DFT results

As measured, HfN (Fm-3m) has a formation enthalpy of -368.84 kJ/mol (298 K). GGA-PBE gives rock salt HfN [Fm-3m] an E_form of -1.83 eV/atom. r²SCAN predicts that the indium gallium antimonide In2GaSb3 [Imm2] (remark: doubtful: it includes the strain energy of another functional's geometry) has an E_form of -0.23 eV/atom. In experiments on MgCO3 (R-3c), the formation enthalpy is -1096 kJ/mol (trigonal). LDA predicts that magnesite (MgCO3) [R-3c] (remark: doubtful: it includes the strain energy of another functional's geometry) has an E_form of -2.34 eV/atom. GGA-PBE predicts that the lead zirconium titanium oxide Pb3ZrTi2O9 [Cmmm] (remark: doubtful: it includes the strain energy of another functional's geometry) has an E_form of -2.33 eV/atom. MACE-MPA-0 (machine-learned potential) predicts that intermetallic Hf2Au3Ga3 [Amm2] has an E_form of -0.41 eV/atom. revPBE+D3(BJ) predicts that In3P2Sb [P3m1] has an E_form of -0.03 eV/atom. rSCAN gives intermetallic ZrTaIrZn [P4mm] (remark: doubtful: it includes the strain energy of another functional's geometry) an E_form of -0.35 eV/atom. optB88-vdW gives the cobalt gallium germanide Co4GaGe3 [R3] (remark: doubtful: it includes the strain energy of another functional's geometry) an E_form of -0.18 eV/atom. r²SCAN gives intermetallic ScCr2 [P6_3/mmc] an E_form of 0.38 eV/atom. rSCAN predicts that SiSb2 [Pa-3] has an E_form of 0.28 eV/atom. GGA-PBE gives the niobium zirconium titanium oxide Nb2ZrTiO8 [Pmm2] (remark: doubtful: it includes the strain energy of another functional's geometry) an E_form of -2.79 eV/atom. GGA-PBE predicts that intermetallic Ni3AgCuIn [P3m1] (remark: doubtful: it includes the strain energy of another functional's geometry) has an E_form of 0.12 eV/atom.